First-principles data

monoclinic SiAs (space group C2/m); r2SCAN+rVV10; vibrational free energy F_vib at T = 50 K 47 meV/atom; vibrational free energy F_vib at T = 100 K 44 meV/atom; vibrational free energy F_vib at T = 200 K 30 meV/atom; vibrational free energy F_vib at T = 298 K 7 meV/atom; vibrational free energy F_vib at T = 600 K -103 meV/atom; vibrational free energy F_vib at T = 1000 K -306 meV/atom
triclinic Y₄Zr₃O₁₂ (space group P1); DFT (r2SCAN); vibrational free energy F_vib at T = 50 K 64 meV/atom; vibrational free energy F_vib at T = 100 K 62 meV/atom; vibrational free energy F_vib at T = 200 K 54 meV/atom; vibrational free energy F_vib at T = 298 K 38 meV/atom; vibrational free energy F_vib at T = 600 K -48 meV/atom; vibrational free energy F_vib at T = 1000 K -217 meV/atom
ScAsS3 (space group Pnma); r2SCAN+rVV10; vibrational free energy F_vib at T = 50 K 40 meV/atom; vibrational free energy F_vib at T = 100 K 37 meV/atom; vibrational free energy F_vib at T = 200 K 22 meV/atom; vibrational free energy F_vib at T = 298 K -4 meV/atom; vibrational free energy F_vib at T = 600 K -122 meV/atom; vibrational free energy F_vib at T = 1000 K -337 meV/atom
HgCd2SeS2 (space group Cmc21); r2SCAN+rVV10; vibrational free energy F_vib at T = 50 K 26 meV/atom; vibrational free energy F_vib at T = 100 K 18 meV/atom; vibrational free energy F_vib at T = 200 K -8 meV/atom; vibrational free energy F_vib at T = 298 K -46 meV/atom; vibrational free energy F_vib at T = 600 K -205 meV/atom; vibrational free energy F_vib at T = 1000 K -474 meV/atom
triclinic BaTa₂F₁₂ (space group P1); DFT (r2SCAN); vibrational free energy F_vib at T = 50 K 52 meV/atom; vibrational free energy F_vib at T = 100 K 47 meV/atom; vibrational free energy F_vib at T = 200 K 30 meV/atom; vibrational free energy F_vib at T = 298 K 5 meV/atom; vibrational free energy F_vib at T = 600 K -112 meV/atom; vibrational free energy F_vib at T = 1000 K -323 meV/atom
rhombohedral Nb₂Ru₃Ge₂ (space group R3m); DFT (r2SCAN); vibrational free energy F_vib at T = 50 K 35 meV/atom; vibrational free energy F_vib at T = 100 K 32 meV/atom; vibrational free energy F_vib at T = 200 K 18 meV/atom; vibrational free energy F_vib at T = 298 K -8 meV/atom; vibrational free energy F_vib at T = 600 K -129 meV/atom; vibrational free energy F_vib at T = 1000 K -348 meV/atom
alpha-BiNbO₄; DFT (r2SCAN); vibrational free energy F_vib at T = 50 K 61 meV/atom; vibrational free energy F_vib at T = 100 K 59 meV/atom; vibrational free energy F_vib at T = 200 K 47 meV/atom; vibrational free energy F_vib at T = 298 K 27 meV/atom; vibrational free energy F_vib at T = 600 K -70 meV/atom; vibrational free energy F_vib at T = 1000 K -255 meV/atom
monoclinic RbGaH₂AsO₄F₃ (space group C2/c); DFT (r2SCAN); vibrational free energy F_vib at T = 50 K 102 meV/atom; vibrational free energy F_vib at T = 100 K 100 meV/atom; vibrational free energy F_vib at T = 200 K 88 meV/atom; vibrational free energy F_vib at T = 298 K 69 meV/atom; vibrational free energy F_vib at T = 600 K -21 meV/atom; vibrational free energy F_vib at T = 1000 K -191 meV/atom
Ba3ZnSb2O9 (space group P-3m1); DFT (r2SCAN); vibrational free energy F_vib at T = 50 K 54 meV/atom; vibrational free energy F_vib at T = 100 K 52 meV/atom; vibrational free energy F_vib at T = 200 K 40 meV/atom; vibrational free energy F_vib at T = 298 K 19 meV/atom; vibrational free energy F_vib at T = 600 K -83 meV/atom; vibrational free energy F_vib at T = 1000 K -274 meV/atom
monoclinic SrTaF₇ (space group P2₁/m); DFT (r2SCAN); vibrational free energy F_vib at T = 50 K 53 meV/atom; vibrational free energy F_vib at T = 100 K 51 meV/atom; vibrational free energy F_vib at T = 200 K 37 meV/atom; vibrational free energy F_vib at T = 298 K 16 meV/atom; vibrational free energy F_vib at T = 600 K -89 meV/atom; vibrational free energy F_vib at T = 1000 K -285 meV/atom
tetragonal RbMnSb (space group P4/nmm); r2SCAN+rVV10; vibrational free energy F_vib at T = 50 K 19 meV/atom; vibrational free energy F_vib at T = 100 K 12 meV/atom; vibrational free energy F_vib at T = 200 K -16 meV/atom; vibrational free energy F_vib at T = 298 K -56 meV/atom; vibrational free energy F_vib at T = 600 K -223 meV/atom; vibrational free energy F_vib at T = 1000 K -504 meV/atom
rhombohedral Ag₂Cr₃SbS₈ (space group R-3m); DFT (r2SCAN); vibrational free energy F_vib at T = 50 K 41 meV/atom; vibrational free energy F_vib at T = 100 K 38 meV/atom; vibrational free energy F_vib at T = 200 K 24 meV/atom; vibrational free energy F_vib at T = 298 K -1 meV/atom; vibrational free energy F_vib at T = 600 K -116 meV/atom; vibrational free energy F_vib at T = 1000 K -328 meV/atom
tetragonal CsAl(NH₂)₄ (space group P4/n); r2SCAN+rVV10; vibrational free energy F_vib at T = 50 K 205 meV/atom; vibrational free energy F_vib at T = 100 K 203 meV/atom; vibrational free energy F_vib at T = 200 K 194 meV/atom; vibrational free energy F_vib at T = 298 K 181 meV/atom; vibrational free energy F_vib at T = 600 K 116 meV/atom; vibrational free energy F_vib at T = 1000 K -11 meV/atom
monoclinic Ca₂Bi₂O₂S₃ (space group C2/m); DFT (r2SCAN); vibrational free energy F_vib at T = 50 K 38 meV/atom; vibrational free energy F_vib at T = 100 K 34 meV/atom; vibrational free energy F_vib at T = 200 K 16 meV/atom; vibrational free energy F_vib at T = 298 K -12 meV/atom; vibrational free energy F_vib at T = 600 K -138 meV/atom; vibrational free energy F_vib at T = 1000 K -364 meV/atom
orthorhombic MgMnO₃ (space group Pnma); r2SCAN+U; vibrational free energy F_vib at T = 50 K 76 meV/atom; vibrational free energy F_vib at T = 100 K 75 meV/atom; vibrational free energy F_vib at T = 200 K 70 meV/atom; vibrational free energy F_vib at T = 298 K 58 meV/atom; vibrational free energy F_vib at T = 600 K -13 meV/atom; vibrational free energy F_vib at T = 1000 K -161 meV/atom
tetragonal HfTiSnO₆ (space group P4₂nm); DFT (r2SCAN); vibrational free energy F_vib at T = 50 K 69 meV/atom; vibrational free energy F_vib at T = 100 K 67 meV/atom; vibrational free energy F_vib at T = 200 K 59 meV/atom; vibrational free energy F_vib at T = 298 K 44 meV/atom; vibrational free energy F_vib at T = 600 K -38 meV/atom; vibrational free energy F_vib at T = 1000 K -203 meV/atom
monoclinic Ba₃Ti₂MoO₉ (space group C2/m); r2SCAN+U; vibrational free energy F_vib at T = 50 K 57 meV/atom; vibrational free energy F_vib at T = 100 K 55 meV/atom; vibrational free energy F_vib at T = 200 K 45 meV/atom; vibrational free energy F_vib at T = 298 K 26 meV/atom; vibrational free energy F_vib at T = 600 K -69 meV/atom; vibrational free energy F_vib at T = 1000 K -251 meV/atom
rhombohedral CuGeAsS (space group R3m); DFT (r2SCAN); vibrational free energy F_vib at T = 50 K 35 meV/atom; vibrational free energy F_vib at T = 100 K 31 meV/atom; vibrational free energy F_vib at T = 200 K 13 meV/atom; vibrational free energy F_vib at T = 298 K -15 meV/atom; vibrational free energy F_vib at T = 600 K -143 meV/atom; vibrational free energy F_vib at T = 1000 K -373 meV/atom
B2 ScCu (space group Pm-3m); DFT (r2SCAN); vibrational free energy F_vib at T = 50 K 26 meV/atom; vibrational free energy F_vib at T = 100 K 22 meV/atom; vibrational free energy F_vib at T = 200 K 0.0 meV/atom; vibrational free energy F_vib at T = 298 K -33 meV/atom; vibrational free energy F_vib at T = 600 K -177 meV/atom; vibrational free energy F_vib at T = 1000 K -429 meV/atom
YbCu2 (space group Imma); DFT (r2SCAN); vibrational free energy F_vib at T = 50 K 21 meV/atom; vibrational free energy F_vib at T = 100 K 15 meV/atom; vibrational free energy F_vib at T = 200 K -10 meV/atom; vibrational free energy F_vib at T = 298 K -47 meV/atom; vibrational free energy F_vib at T = 600 K -206 meV/atom; vibrational free energy F_vib at T = 1000 K -475 meV/atom
β-MgPd3 (space group Pm-3m); DFT (r2SCAN); vibrational free energy F_vib at T = 50 K 29 meV/atom; vibrational free energy F_vib at T = 100 K 25 meV/atom; vibrational free energy F_vib at T = 200 K 5 meV/atom; vibrational free energy F_vib at T = 298 K -27 meV/atom; vibrational free energy F_vib at T = 600 K -165 meV/atom; vibrational free energy F_vib at T = 1000 K -409 meV/atom
orthorhombic La₃MnS₆ (space group Cmc2₁); r2SCAN+rVV10; vibrational free energy F_vib at T = 50 K 32 meV/atom; vibrational free energy F_vib at T = 100 K 27 meV/atom; vibrational free energy F_vib at T = 200 K 8 meV/atom; vibrational free energy F_vib at T = 298 K -22 meV/atom; vibrational free energy F_vib at T = 600 K -157 meV/atom; vibrational free energy F_vib at T = 1000 K -396 meV/atom
tetragonal AgCuHgSiS₄ (space group I-4); DFT (r2SCAN); vibrational free energy F_vib at T = 50 K 37 meV/atom; vibrational free energy F_vib at T = 100 K 32 meV/atom; vibrational free energy F_vib at T = 200 K 11 meV/atom; vibrational free energy F_vib at T = 298 K -20 meV/atom; vibrational free energy F_vib at T = 600 K -155 meV/atom; vibrational free energy F_vib at T = 1000 K -393 meV/atom
monoclinic CaLaNiFeO₆ (space group Pc); r2SCAN+U; vibrational free energy F_vib at T = 50 K 58 meV/atom; vibrational free energy F_vib at T = 100 K 57 meV/atom; vibrational free energy F_vib at T = 200 K 48 meV/atom; vibrational free energy F_vib at T = 298 K 31 meV/atom; vibrational free energy F_vib at T = 600 K -60 meV/atom; vibrational free energy F_vib at T = 1000 K -236 meV/atom
C6H8CdN10O2 (space group Fdd2); r2SCAN+rVV10; vibrational free energy F_vib at T = 50 K 184 meV/atom; vibrational free energy F_vib at T = 100 K 183 meV/atom; vibrational free energy F_vib at T = 200 K 176 meV/atom; vibrational free energy F_vib at T = 298 K 165 meV/atom; vibrational free energy F_vib at T = 600 K 109 meV/atom; vibrational free energy F_vib at T = 1000 K -3 meV/atom
YbCu4Al8 (space group I4/mmm); DFT (r2SCAN); vibrational free energy F_vib at T = 50 K 40 meV/atom; vibrational free energy F_vib at T = 100 K 38 meV/atom; vibrational free energy F_vib at T = 200 K 24 meV/atom; vibrational free energy F_vib at T = 298 K 0.0 meV/atom; vibrational free energy F_vib at T = 600 K -114 meV/atom; vibrational free energy F_vib at T = 1000 K -324 meV/atom
filled beta-Mn-type Mo₃Pd₂N; DFT (r2SCAN); vibrational free energy F_vib at T = 50 K 43 meV/atom; vibrational free energy F_vib at T = 100 K 41 meV/atom; vibrational free energy F_vib at T = 200 K 27 meV/atom; vibrational free energy F_vib at T = 298 K 3 meV/atom; vibrational free energy F_vib at T = 600 K -110 meV/atom; vibrational free energy F_vib at T = 1000 K -318 meV/atom
orthorhombic NbNiSi (space group Pnma); DFT (r2SCAN); vibrational free energy F_vib at T = 50 K 46 meV/atom; vibrational free energy F_vib at T = 100 K 45 meV/atom; vibrational free energy F_vib at T = 200 K 33 meV/atom; vibrational free energy F_vib at T = 298 K 12 meV/atom; vibrational free energy F_vib at T = 600 K -92 meV/atom; vibrational free energy F_vib at T = 1000 K -288 meV/atom
trigonal Ba₆Ru₃O₁₄ (space group P3); DFT (r2SCAN); vibrational free energy F_vib at T = 50 K 49 meV/atom; vibrational free energy F_vib at T = 100 K 45 meV/atom; vibrational free energy F_vib at T = 200 K 29 meV/atom; vibrational free energy F_vib at T = 298 K 3 meV/atom; vibrational free energy F_vib at T = 600 K -114 meV/atom; vibrational free energy F_vib at T = 1000 K -327 meV/atom
orthorhombic TiGeO₄ (space group Cmmm); DFT (r2SCAN); vibrational free energy F_vib at T = 50 K 78 meV/atom; vibrational free energy F_vib at T = 100 K 77 meV/atom; vibrational free energy F_vib at T = 200 K 71 meV/atom; vibrational free energy F_vib at T = 298 K 59 meV/atom; vibrational free energy F_vib at T = 600 K -11 meV/atom; vibrational free energy F_vib at T = 1000 K -159 meV/atom
TbMoO4Cl (space group C2/m); DFT (r2SCAN); vibrational free energy F_vib at T = 50 K 61 meV/atom; vibrational free energy F_vib at T = 100 K 59 meV/atom; vibrational free energy F_vib at T = 200 K 45 meV/atom; vibrational free energy F_vib at T = 298 K 23 meV/atom; vibrational free energy F_vib at T = 600 K -81 meV/atom; vibrational free energy F_vib at T = 1000 K -275 meV/atom
Hg3(AsO4)Br (space group P213); DFT (r2SCAN); vibrational free energy F_vib at T = 50 K 46 meV/atom; vibrational free energy F_vib at T = 100 K 40 meV/atom; vibrational free energy F_vib at T = 200 K 18 meV/atom; vibrational free energy F_vib at T = 298 K -14 meV/atom; vibrational free energy F_vib at T = 600 K -149 meV/atom; vibrational free energy F_vib at T = 1000 K -385 meV/atom